Calculated properties

With r²SCAN+rVV10, we obtain for wurtzite magnesium telluride a relative energy of the rock-salt structure of 36 meV atom⁻¹.
Calculations on hexagonal lithium chloride (P63mc, #186) with DFT-r2SCAN yield a relative energy of the rock-salt structure of -1 meV atom⁻¹.
Calculations on wurtzite lithium bromide (P63mc, #186) with DFT-r2SCAN yield a relative energy of the rock-salt structure of 7 meV atom⁻¹.
With DFT-r2SCAN, we obtain for zinc-blende manganese selenide (F-43m, #216) a relative energy of the rock-salt structure of 40 meV atom⁻¹.